[DFT (PBE)] MgZnO2 (R3m): lowest optical phonon at the zone centre (negative if imaginary) = 119.1 cm⁻¹, mean electronic relative permittivity = 3.829, long-wavelength refractive index (mean over directions) = 1.957
[SevenNet-l3i5 (machine-learned potential)] BiNbO4 (Cmmm): lowest optical phonon at the zone centre (negative if imaginary) = -153.4 cm⁻¹
[DFT (PBEsol)] InAlO3 (Cm): lowest optical phonon at the zone centre (negative if imaginary) = 97.55 cm⁻¹
[PET-MAD-S 1.6 (machine-learned potential)] NaNbO3 (R3m): lowest optical phonon at the zone centre (negative if imaginary) = 94.31 cm⁻¹
[rev-vdW-DF2] LiF (I4/mmm): lowest optical phonon at the zone centre (negative if imaginary) = 172.9 cm⁻¹
[PET-OMAD-S (machine-learned potential)] AlB2-type MgB2, +4.5% uniaxial deformation along [1-100]: lowest optical phonon at the zone centre (negative if imaginary) = 312.9 cm⁻¹
[PET-MAD-S 1.6+D3(BJ) (machine-learned potential)] GaSe, sheet, +0.8% uniaxial strain along a shortest lattice vector: lowest optical phonon at the zone centre (negative if imaginary) = 53.23 cm⁻¹
[DFT (PBEsol)] RbCaInP2 (P-4m2): lowest optical phonon at the zone centre (negative if imaginary) = 47.24 cm⁻¹
[AM05] Cd2SeTe (R3m): lowest optical phonon at the zone centre (negative if imaginary) = 29.13 cm⁻¹
[PET-OMat-S+D3(BJ) (machine-learned potential)] wurtzite GaSb: lowest optical phonon at the zone centre (negative if imaginary) = 36.95 cm⁻¹
[MACE-MPA-0 (machine-learned potential)] InAlN2 (Pmn21), at 6 GPa: lowest optical phonon at the zone centre (negative if imaginary) = 98.70 cm⁻¹
[PET-OMat-S (machine-learned potential)] AlGa2N3 (Imm2): lowest optical phonon at the zone centre (negative if imaginary) = 173.5 cm⁻¹